Simulation summary

When the orthorhombic Ca3FeN3(001) surface (Cmcm) (7.4-Å-thick slab) is calculated with r2SCAN (remark: doubtful: it includes the strain energy of another functional's geometry), the surface formation energy is 0.90 J m⁻². We ran r2SCAN+D3(BJ) on the orthorhombic Ba2IrO3(010) surface (Immm) (6.0-Å-thick slab) and found that its surface formation energy is 1.46 J m⁻².